First-principles data

SnO₂ (tin dioxide) in Pnma, no. 62 was studied in r²SCAN+D3(BJ)-ATM, where its ΔHf equals -1.75 eV/atom. Experimentally, SnO2 (rutile, P42/mnm) has a formation enthalpy of -138.8 kcal/mol.

Within hybrid DFT (HSE06), MgCu₂GeTe₄ in I4̄2m, no. 121 is found to have a ΔHf of -0.40 eV/atom.

Fr₂AsOF₅ in I4mm, no. 107 was studied in r²SCAN+D3(BJ) (remark: doubtful: it includes the strain energy of another functional's geometry), where its ΔHf equals -2.54 eV/atom.

Ti3Mo3Al2 in Pmm2 was studied in MACE-MPA-0 (machine-learned potential), where its ΔHf equals -0.30 eV/atom.

Sr₂MgIn₃ in Cm, no. 8 was studied in TPSS (remark: doubtful: it includes the strain energy of another functional's geometry), where its ΔHf equals -0.40 eV/atom.

VAu₅ in P4/mmm, no. 123 was studied in WC (remark: not the ground state; doubtful: it includes the strain energy of another functional's geometry), where its ΔHf equals -0.01 eV/atom.

BaIn₂Te₂Se₂ in C2, no. 5 was studied in r²SCAN+SOC, where its ΔHf equals -1.09 eV/atom.

Within r²SCAN+D3(BJ)+SOC, Ta₅Ru in C2/m, no. 12 is found to have a ΔHf of -0.23 eV/atom.

Within mBEEF, thortveitite-type yttrium disilicate is found to have a ΔHf of -3.59 eV/atom.

Within PET-OMat-S (machine-learned potential), LaCu2Al3 in P6/mmm is found to have a ΔHf of -0.46 eV/atom.

Within TPSS, YScGe₂ in Amm2, no. 38 is found to have a ΔHf of -0.92 eV/atom.

AlIn₂GaPSb₃ in Pm, no. 6 was studied in DFT (PBEsol), where its ΔHf equals -0.07 eV/atom.